Computed values

Formula & Space group & System & Theory & Remark & Result \\
\hline
amorphous In-Zn oxide (In:Zn = 2:1) & - & Zn atom (bonded to 4 O at 1.93 to 2.01 Å), defect-free, quenched sample 1 & LAK on r2SCAN geometries & such values missed their lab check; a learned potential made the glass; the sign means little, as η is near 1 & ⁶⁷Zn NQCC (C_Q) -18.3 MHz \\
LiTaO$_{3}$ & No. 161 & LiNbO3-type structure, in compression along [2-1-10], other stresses relaxed & GGA-PBEsol & - & true stress in compression at 12% strain 21.7 GPa; true stress in compression at 14% strain 23.7 GPa; true stress in compression at 16% strain 24.1 GPa; true stress in compression at 17% strain 23.6 GPa; true stress in compression at 18% strain 21.6 GPa \\
Co at the Σ7 symmetric tilt GB with (321) boundary plane and [$\bar{1}$11] rotation axis in fcc Cu & - & substituting for Cu 2.5 Å from the boundary plane, one solute atom per 0.96 nm² & r2SCAN meta-GGA & this method missed its lab check & solute segregation energy, referenced to a substitutional site in bulk Cu (negative values favour segregation) 0.01 eV \\
the gas-phase abstraction Ir(acac)(cod) + OH → Ir(CH3C(O)CHC(CH2)O)(cod) + H2O & - & acac: acetylacetonate, cod: 1,5-cyclooctadiene & transition-state theory with Eckart tunneling on PBE0-D3(BJ)//ωB97X-D3(BJ) & not checked against measurements; part of the path wasn't followed, so the barrier may be higher; overstated, as the saddle lies below the reactants & log₁₀[k$_{∞}$(100 °C)/(cm³ molec⁻¹ s⁻¹)] -10.6; log₁₀[k$_{∞}$(200 °C)/(cm³ molec⁻¹ s⁻¹)] -11.4; log₁₀[k$_{∞}$(300 °C)/(cm³ molec⁻¹ s⁻¹)] -11.8; log₁₀[k$_{∞}$(400 °C)/(cm³ molec⁻¹ s⁻¹)] -12.1 \\
interstitial C at the metastable form of the coincidence interface of RuAl(110) with O-terminated α-quartz SiO2(0001) & - & one solute atom per 1.26 nm², matched at 10:6 surface cells, rotated by 0°, SiO2 strained by 1.1% and -1% & RPBE & not checked against measurements; an idealized interface, with no sites tried inside the SiO2; the partner has distorted; the clean interface may be only metastable; the host has moments that may be an artifact; the interface was relaxed in a higher electronic state & E$_{seg}$ at the most stable site, relative to a bulk RuAl interstitial site (negative = bound) -0.98 eV \\
reaction Ti(N(CH3)2)3(Cp)* → Ti(cyclo[CCHCHCHCH])(N(CH3)2)3* + H* on Si-terminated C54-TiSi2(111) & - & - & RPBE//rev-vdW-DF2 & the surface itself rearranges; no saddle, as the path falls straight to the products; the reactant is unbound in this method, so this means little & barrier along the proposed path, relative to the adsorbed reactant 1.36 eV \\
amorphous SiO$_{2}$ with a methylated surface, used as a model of SiOCH, having 2.8 Si-CH$_{3}$ and 1.4 OH per square nanometer & - & reaction O-H* + MoO2Cl2 → O-MoO2Cl* + HCl at a full inhibitor layer of (dimethylamino)trimethylsilane (bound by SiMe3(NMe2) + H* → SiC3H9* + C2H7N; 0.7 per nm²), 1.45 nm² cell & r2SCAN+rVV10 & one patch of a glass that a learned potential made; the slab may have a lower form & QTAIM charge of the reacting O atom at the transition state -1.43 e; QTAIM charge of the reacting H atom at the transition state 0.50 e; QTAIM charge of the reacting Mo atom at the transition state 2.55 e; QTAIM charge of the reacting Cl atom at the transition state -0.52 e \\
Mo(110) with half a monolayer of O adsorbed at three-fold hollows in a (2×1) pattern & - & Cl atom (bonded to Hf, and to 2 Mo of the surface) of intact adsorbed HfCl4, coverage 0.89 per nm² & r2SCAN on r2SCAN+rVV10 geometries & at best metastable, as a reacted form is lower & Q$_{Bader}$ of Cl (ground state) -0.62 e; Bader charge on Cl in the core-hole state, including the charge of the hole -0.04 e; adsorbate's uptake of Bader electrons in response to core ionisation (overstates the charge transfer) 0.45 \\
MoFCl$_{3}$ → MoCl$_{3}$ + F (gas phase) & - & - & B2GP-PLYP-D3(BJ)//ωB97X-D3(BJ) & not checked against measurements & dissociation energy at 0 K 4.65 eV \\
Ru_5 cluster on 1L-MoS$_{2}$ & - & unreacted with the surface & GGA-PBEsol & the same calculation in r2SCAN+rVV10 missed its lab check & energy of the heaped or upright form less the flat-lying form -0.78 eV \\
gas-phase dissociative ionization e⁻ + MoCl5(NHMe) → MoCl5 + NHMe⁺ (rearranged) + 2 e⁻ & - & - & PBE0-D3(BJ)//ωB97X-D3(BJ) & not checked against measurements & thermodynamic threshold (T = 0 K) 7.50 eV \\
V_O in amorphous In-Ga-Zn-O (In:Ga:Zn = 4:2:3 at. ratio) & - & 168-atom sample no. 6 & DD-PBE0 & a learned potential made the glass; not checked against measurements; corrected for the glass's own relaxation & energy of the conduction band minimum relative to the (+2/0) transition level, between each charge state's most favourable site 0.14 eV \\